Calculated properties

[r2SCAN ΔSCF on r2SCAN+rVV10 geometries] fluorinated monoclinic HfO2(-111), with 18.3 F per nm², surface Hf atom (bonded to 4 F and 4 O; 2.2 Å below the adsorbate-free surface's top heavy atom) beside intact adsorbed ClF3, coverage 0.76 per nm² (remark: its lab check passed, but had no case like this; the surface is metastable, as it has a lower form; partly dissociated, with a bond stretched by over 18%; a bond of the surface opens; less sure for a transition metal in a compound): XPS chemical shift of Hf 4f7/2 from the substrate component = 0.97 eV, initial-state term of ΔE_B(Hf 4f7/2) relative to the substrate line = 0.60 eV, relaxation contribution to the Hf 4f7/2 chemical shift with respect to the substrate peak = 0.37 eV